{"formula": "CaMnSn", "sg": "P4/nmm", "case": "(100) surface, ending in half a plane of CaMnSn over CaMnSn", "xc": "r2SCAN", "surface energy γ [J/m^2]": 1.2}